compound, symmetry, system, method, result
monoclinic InGaO3, -, "(100)-oriented surface, 19.1 Å thick film", DFT (LDA), electron affinity (EA) 5.33 eV
MnP-type NiSi, "Pnma, no. 62", "(001)-oriented surface, 5.6 Å thick film", DFT (PBE), surface energy per unit area 1.87 J m-2
MoTe2, "P21/m, no. 11", "ultrathin sheet, 1-layer", PBE+D3(BJ), mean nearest-neighbour (NN) spacing 2.730 Å; vertical height h between the lowest and highest atoms 4.139 Å; a-axis lattice constant 3.374 Å; lattice constant b 6.352 Å
Ba2S3, "I41md, no. 109", "(110)-oriented surface, 4.3 Å thick film", hybrid DFT (HSE06), electron affinity (EA) 2.14 eV